Simulation summary

Ti2Ta5B4N5 (P-6m2) by r2SCAN => magnetic moment 0.00 μB per atom
intermetallic Zr2Cu6Be11 (R-3m) by r2SCAN => magnetic moment 0.00 μB per atom
CuInSiS4 (I-4) by r2SCAN => magnetic moment 0.00 μB per atom
ordered Cs0.5Na0.5H (P4/nmm) by r2SCAN => magnetic moment 0.00 μB per atom
rhenium cobalt boride ReCo3B2 (P6/mmm) by PBE => magnetic moment 0.00 μB per atom
intermetallic CeNi2Al (P63/mmc) by r2SCAN => magnetic moment 0.00 μB per atom
cerium platinum antimonide CePtSb (P63mc) by PBE => magnetic moment 0.33 μB per atom
lithium zinc indium phosphide LiZnInP2 (P-4m2) by r2SCAN => magnetic moment 0.00 μB per atom